First-principles data

Q: What does r²SCAN+rVV10 with HSE06 band edges give for P63mc BeO(10-10) on Fm-3m K2PdCl6(111)?
A: The valence offset (film less substrate) is -0.517 eV and the conduction offset (film less substrate) is 6.94 eV.

Task: estimate the r²SCAN+rVV10 result for I41/amd YSi2(001) on P-4m2 AlInAs2(100) [zincblende (110)].
Answer: shortest distance across 2.42 Å and interface dipole -0.405 eV

Task: estimate the r²SCAN+rVV10 with HSE06 band edges result for the BaTiO<sub>3</sub>(11-20) (R3m)/BaZnO<sub>2</sub>(01-12) (P3<sub>1</sub>21) interface.
Answer: valence offset (film less substrate) -0.510 eV and conduction offset (film less substrate) -0.824 eV

Q: What does r²SCAN+rVV10 give for orthorhombic Mg<sub>4</sub>OSe<sub>3</sub> [Pmn2<sub>1</sub>, orthorhombic]?
A: The work of adhesion to Ag(111) by r2SCAN+rVV10 is 0.78 J/m², the energy of the interface with Ag(111) by r2SCAN+rVV10 is 1.05 J/m² and the wetting ratio with Ag(111) by r2SCAN+rVV10 is 0.33.

Q: What does r²SCAN+rVV10 give for the AgBr(100) (Fm-3m)/SrHfO<sub>3</sub>(101) (Pnma) interface, coincidence cell 2?
A: The work of separation is 1.00 J/m², the shortest distance across is 2.37 Å and the interface dipole is 1.34 eV.

Task: estimate the r²SCAN+rVV10 with HSE06 band edges result for the CsCl(110) (Pm-3m)/Cs<sub>2</sub>O(0001) (R-3m) interface.
Answer: valence offset (film less substrate) -4.47 eV and conduction offset (film less substrate) -0.144 eV

Q: What does r²SCAN+rVV10 with HSE06 band edges give for Fm-3m Pt(100) on P21/c As2S3(010) (remark: this method failed a lab check: a barrier's change between two metals on one substrate)?
A: The electron barrier is 1.42 eV and the hole barrier is 1.28 eV.

Q: What does r²SCAN+rVV10 give for the Nb(100) (Im-3m)/BaSe<sub>3</sub>(001) (P-42<sub>1</sub>m) interface?
A: The shortest distance across is 2.58 Å and the interface dipole is -2.27 eV.

Task: estimate the r2SCAN result for monoclinic magnesium nickel silicide (MgNiSi<sub>2</sub>) [P2<sub>1</sub>/m, monoclinic].
Answer: mass that the first step takes up as Mg 34.9 %

Q: What does r²SCAN+rVV10 give for the Nb(110) (Im-3m)/GeTe(11-20) (R3m) interface?
A: The shortest distance across is 2.53 Å and the interface dipole is 0.0973 eV.

Q: What does r²SCAN+rVV10 with HSE06 band edges give for I4/mmm MoSi2(001) on Pnma YCuS2(100) (remark: this method failed a lab check: a barrier's change between two metals on one substrate)?
A: The electron barrier is 1.09 eV and the hole barrier is 1.56 eV.

Task: estimate the r²SCAN+rVV10 result for the ZrSi<sub>2</sub>(010) (Cmcm)/SiO<sub>2</sub>(101) (P4<sub>3</sub>2<sub>1</sub>2) interface, coincidence cell 3.
Answer: shortest distance across 2.01 Å and interface dipole -1.38 eV

Q: What does HSE06 with r²SCAN's spin-orbit shift give for a CaI<sub>2</sub>/Cu<sub>2</sub>WS<sub>4</sub> heterobilayer?
A: The calculated lower sheet's gap is 2.48 eV and the calculated upper sheet's gap is 4.65 eV.

Q: What does r²SCAN+rVV10 with HSE06 band edges give for the K<sub>2</sub>Se(111) (Fm-3m)/CdTe(110) (F-43m) interface?
A: The valence offset (film less substrate) is 1.05 eV and the conduction offset (film less substrate) is 2.72 eV.

Task: estimate the r²SCAN+rVV10 result for P-4m2 Si3Ge(112) [diamond structure (110)] on I4/mmm BaO2(001), fit 2.
Answer: work of separation 2.24 J/m², shortest distance across 1.60 Å and interface dipole 1.01 eV

Q: What does a dielectric-dependent hybrid + spin-orbit coupling give for the LaGa<sub>x</sub>Sc<sub>1−x</sub>O<sub>3</sub> (x = 0.25)/BiLuO<sub>3</sub> interface (substrate: PrScO<sub>3</sub>(001))?
A: The hole barrier from the first layer into the second is -1.10 eV, the calculated first layer's gap is 6.37 eV and the calculated second layer's gap is 3.55 eV.